{"formula": "wurtzite AlN", "case": "As at the Al position (As_Al), charge -1, spin 1/2, about Cs symmetry, nucleus: Al with 4 N at 1.88 to 1.90 Å, 5.07 Å from the atom with the most spin, mean of 2 alike", "xc": "HSE", "remark": "this charge is never the stable one; the isotropic part lacks core polarization", "principal ²⁷Al hyperfine coupling of smallest magnitude [MHz]": 9.33, "intermediate-magnitude principal value of the ²⁷Al hyperfine tensor [MHz]": 9.39, "aluminum-27 A-tensor principal value with the largest magnitude [MHz]": 11.7}